Simulation summary

gaseous CoH2, name: cobalt dihydride
functional: binary-encounter-Bethe (BEB) theory on Hartree-Fock orbitals with an ωB97M-V threshold
remark: not checked against measurements; its ionization threshold is unsure; Hartree-Fock's electronic state may differ from DFT's
total electron ionization (EI) cross-section maximum: 4.35 Å²
energy of the electron-impact ionisation cross-section maximum: 66 eV

gaseous TiMeCl2, name: dichloro(methyl)titanium
functional: binary-encounter-Bethe (BEB) theory on Hartree-Fock orbitals with an ωB97M-V threshold
remark: not checked against measurements; Hartree-Fock's electronic state may differ from DFT's
total electron ionization (EI) cross-section maximum: 12.3 Å²
energy of the electron-impact ionisation cross-section maximum: 72 eV

gaseous SiH2(OEt)2, name: diethoxysilane
functional: binary-encounter-Bethe (BEB) theory on Hartree-Fock orbitals with an ωB97M-V threshold
remark: not checked against measurements
total electron ionization (EI) cross-section maximum: 16.6 Å²
energy of the electron-impact ionisation cross-section maximum: 81 eV

gaseous AlF3(CO), name: carbonyltrifluoroaluminium
functional: binary-encounter-Bethe (BEB) theory on Hartree-Fock orbitals with an ωB97M-V threshold
remark: not checked against measurements; its ionization threshold is unsure
total electron ionization (EI) cross-section maximum: 7.18 Å²
energy of the electron-impact ionisation cross-section maximum: 114 eV